Simulation summary

crystal; symmetry; system; functional; hole effective mass (harmonic mean over directions) [m_0]; E_strain [meV/atom]; σ (uniaxial, tension positive) [GPa]
monoclinic Sb8Se5STe6; Cm; +3% strain along the [100] axis, no transverse cell relaxation; rev-vdW-DF2; 0.545; 2.715; 0.931